At the r2SCAN+U level, Ag6V2F9 (space group P-1) shows a density of 6.38 g/cm³, an energy above competing phases of 33 meV/atom and a states at Fermi level of 0.18 per eV per atom.
At the r2SCAN meta-GGA level, Ba5Sc4O11 (space group I4/mmm, tetragonal) shows a volume of 16 Å³/atom.